formula & space group & case & functional & result & measured \\
\hline
hexagonal BiTa₃Se₆ (bismuth tantalum selenide) & P6₃/mcm, #193 & temperature: 300 & Boltzmann equation in r²SCAN & directionally averaged lattice thermal conductivity κ_L at 300 K from the r2SCAN phonon BTE 3.68 W/m·K; smallest principal value of the lattice thermal conductivity tensor at 300 K calculated with the r²SCAN functional 1.56 W/m·K; maximum-to-minimum directional phonon thermal conductivity ratio at 300 K from the r²SCAN functional 3; mode-averaged phonon linewidth normalized by frequency at 300 K with the r2SCAN meta-GGA 1.0 %; off-diagonal fraction κ_OD/κ_L at 300 K (BTE, r2SCAN) 2.56 % & - \\
SrLaAlO4 & P21/c & temperature: 300 & Boltzmann equation in r²SCAN & directionally averaged lattice thermal conductivity κ_L at 300 K from the r2SCAN phonon BTE 2.53 W/m·K; lowest directional κ_L at 300 K (r2SCAN, phonon BTE) 2.14 W/m·K; max-to-min anisotropy ratio of the phonon thermal conductivity at 300 K from r²SCAN BTE calculations 1.37; mode-averaged phonon linewidth normalized by frequency at 300 K with the r2SCAN meta-GGA 3.0 %; r2SCAN coherence fraction κ_C/(κ_P + κ_C) at 300 K 20 % & SrLaAlO4 (I4/mmm): thermal conductivity = 6.1 W/(m K) (single crystal, Yb-doped laser crystal) \\